Computed values

With transition-state theory on HSE06-D3(BJ)//r2SCAN+rVV10, we obtain for the reaction O-H* + IMe → O* and (IMe·H)* (IMe = 1,3-dimethylimidazol-2-ylidene) on amorphous Al2O3 surface bearing 7.2 OH groups per nm² (supercell area 1.11 nm², p_gas = 10 Pa) (remark: r2SCAN+rVV10 missed its lab check on sticking probabilities; no saddle was found; one patch of a glass that a learned potential made; the slab has a lower form) a log10 of the forward rate per site in s⁻¹, ignoring the reverse reaction (250 °C) of 4.4.
With transition-state theory on ωB97M-V//r2SCAN+rVV10, we obtain for the reaction PhPO3H2 → C6H6O3P* + H* (by O-H scission; PhPO3H2 = phenylphosphonic acid) on amorphous HfO2 surface bearing 6.7 OH groups per nm² (supercell area 1.19 nm², p_gas = 10 Pa) (remark: r2SCAN+rVV10 missed its lab check on sticking probabilities; no saddle was found; one patch of a glass that a learned potential made) a log10 of the forward rate per site in s⁻¹, ignoring the reverse reaction (250 °C) of 4.3.
With transition-state theory on optB88-vdW//r2SCAN+rVV10, we obtain for the reaction HfI4 → HfI3* + I* on Mo (110), bare (supercell area 1.12 nm², p_gas = 10 Pa) (remark: r2SCAN+rVV10 missed its lab check on sticking probabilities; no saddle was found; the path is probably at a poor site) a log10 of the forward rate per site in s⁻¹, ignoring the reverse reaction (250 °C) of 3.9.
With transition-state theory on rev-vdW-DF2//r2SCAN+rVV10, we obtain for the reaction [C5H4N]* + HfI4 → I* + [C5H4N]HfI3* at a full inhibitor layer of pyridine (bound by pyridine → C5H4N* + ½ H2; 4.7 per nm²), less one molecule per cell, on Cu (111), bare (supercell area 1.48 nm², p_gas = 10 Pa) (remark: not checked against measurements; a higher saddle may lie on the way; with estimated vibrations) a log10 of the forward rate per site in s⁻¹, ignoring the reverse reaction (250 °C) of 3.9.
With transition-state theory on r2SCAN+rVV10, we obtain for the reaction APTES → SiC9H23NO3(H)* (in which the surface's O-H bond parts, with what it took from the surface in brackets; APTES = (3-aminopropyl)triethoxysilane) on amorphous SiO2 surface bearing 4.1 OH groups per nm² (supercell area 1.45 nm², p_gas = 10 Pa) (remark: this method missed its lab check on sticking probabilities; no saddle was found; one patch of a glass that a learned potential made; the slab has a lower form) a log10 of the forward rate per site in s⁻¹, ignoring the reverse reaction (250 °C) of 4.2.
With transition-state theory on optB88-vdW//r2SCAN+rVV10, we obtain for the reaction MoCl5 → MoCl4* + Cl* at a full inhibitor layer of bis(dimethylamino)dimethylsilane (bound by SiMe2(NMe2)2 + H* → SiC4H12N* + C2H7N; 1.9 per nm²) on amorphous-like RuO2 layer on Ru(0001) with 3.8 surface OH per nm² (modelling Ru's native oxide) (supercell area 1.57 nm², p_gas = 10 Pa) (remark: not checked against measurements; from a constrained structure, not a true saddle; its electronic state is in doubt; one patch of a glass that a learned potential made; other bonds change too; the adsorbed precursor is ionized, so this holds only at about one per cell; with estimated vibrations) a log10 of the forward rate per site in s⁻¹, ignoring the reverse reaction (400 °C) of 4.1.
With transition-state theory on rev-vdW-DF2//r2SCAN+rVV10, we obtain for the reaction HfCl4 → HfCl3* + Cl* at a full inhibitor layer of methanethiol (bound by MeSH → CH3S* + ½ H2; 8.1 per nm²) on W (110), bare (supercell area 1.48 nm², p_gas = 10 Pa) (remark: not checked against measurements; other bonds change too; the inhibitors move aside, over an unknown barrier; with estimated vibrations) a log10 of the forward rate per site in s⁻¹, ignoring the reverse reaction (250 °C) of 3.9.
With transition-state theory on optB88-vdW//r2SCAN+rVV10, we obtain for the reaction MoO2Cl2 → MoO2Cl* + Cl* at a full inhibitor layer of (dimethylamino)trimethylsilane (bound by SiMe3(NMe2) → SiC3H9* + C2H6N*; 1.3 per nm²), less one molecule per cell, on bare TiSi2(001) in the C54 phase (supercell area 1.57 nm², p_gas = 10 Pa) (remark: not checked against measurements; its electronic state is in doubt; the slab has a lower form; with estimated vibrations) a log10 of the forward rate per site in s⁻¹, ignoring the reverse reaction (400 °C) of 4.2.
With transition-state theory on optB88-vdW//r2SCAN+rVV10, we obtain for the reaction MoF6 → MoF5* + F* at a full inhibitor layer of 3-hexyne (bound by hexyne → C6H9* + ½ H2; 2.8 per nm²) on bare TiN(100) (1.78 nm² cell, gas at 10 Pa) (remark: not checked against measurements; its electronic state is in doubt; no saddle was found; the products lie above the transition state; with estimated vibrations) a log10 of the forward rate per site in s⁻¹, ignoring the reverse reaction (400 °C) of 4.1.
Calculations on the reaction pyridine → C5H5N(H)* (in which the surface's O-H bond parts, with what it took from the surface in brackets) on amorphous TiO2 with 4.1 OH per nm² (1.46 nm² cell, gas at 10 Pa) with transition-state theory on optB88-vdW//r2SCAN+rVV10 (remark: r2SCAN+rVV10 missed its lab check on sticking probabilities; no saddle was found; one patch of a glass that a learned potential made) yield a log10 of the forward rate per site in s⁻¹, ignoring the reverse reaction (250 °C) of 4.4.